First-principles data

| compound | space group | system | method | average distance between the defect O atom and 2 neighboring Zr atoms [Å] |
|---|---|---|---|---|
| HfZrO4 | Pc | O(i), polar orthorhombic polymorph, Hf/Zr ordered in alternate (001) layers, net charge -2, local symmetry C1 | HSE06 at r2SCAN's lattice | 2.085 |